[DFT-PBE] AgAl4CuNi2 (#123): D(E) averaged from about 0.2 eV below to about 0.2 eV above EF = 0.226 states/eV per atom
[LAK] InAl2Sb3 (I-4m2) (remark: doubtful: it includes the strain energy of another functional's geometry): formation energy = -0.24 eV atom⁻¹